Calculated properties

Task: estimate the RS-DDH result for AuI (Cmcm).
Answer: theoretical band-gap energy 2.49 eV

Q: What does r2SCAN+rVV10 give for tetragonal ordered Si0.75Ge0.25O2 (I-42m)?
A: The theoretical smallest valence-to-conduction band gap at the same k-point is 4.911 eV.